{"formula": "pyrite-type platinum diphosphide", "sg": "Pa-3", "xc": "DFT-r2SCAN", "density ρ [g/cm^3]": 9.10, "E_hull (compound itself excluded from the hull) [meV atom⁻¹]": -352, "energy of cohesion [eV atom⁻¹]": 4.94, "measured": "density 9.01 g/cm³ (298 K)"}
{"formula": "orthorhombic Mg2BaF6", "sg": "Pnma", "xc": "DFT-r2SCAN", "density ρ [g/cm^3]": 4.05, "E_hull (compound itself excluded from the hull) [meV atom⁻¹]": 25, "energy of cohesion [eV atom⁻¹]": 5.13}